First-principles data

At the r2SCAN with half a core hole level, the O atom (of those within 4 Å) whose 1s level changes most at an O vacancy (charge +2) in amorphous InGaO_x (In/Ga = 1/5) (remark: such values missed their lab check; a learned potential made the glass; some sites aren't minima in HSE06; most sites include a lasting rearrangement of the glass) shows an O K-edge absorption centroid shift relative to the same atom without the defect, averaged over 38 sites of -0.28 eV, a defect-induced shift of the O K-edge XAS centroid for the same atom (lowest of 38 sites) of -0.97 eV, a defect-induced shift of the O K-edge XAS centroid for the same atom (highest of 38 sites) of 0.27 eV, a site-to-site variation in the centroid shift of the oxygen K-edge absorption spectrum (1σ, 38 sites) of 0.28 eV, an O K-edge XAS centroid shift versus the same atom in the defect-free cell, averaged over 4 sites with 2 Ga neighbours of -0.59 eV and an O K-edge XAS centroid shift versus the same atom in the defect-free cell, averaged over 20 sites with 3 Ga neighbours of -0.23 eV.
At the r2SCAN + transition-state theory with a kT/h prefactor level, a Si dangling bond back-bonded to three O atoms near the interface of SiO₂ on the polar (0001) and (000-1) faces of 4H-SiC (4.6 Å into the amorphous SiO2 from interface 1, the Si face, (0001), of 4H-SiC against SiO2, total charge 0, reaction: Si-H + H2S → Si-SH + H2) (remark: one path at one site in one model; an end point may not be fully relaxed; not checked against measurements) shows a lg(k_f/s⁻¹), ZPE-corrected, at 125 °C of -10.9 and a lg(k_f/s⁻¹), ZPE-corrected, at 400 °C of -0.9.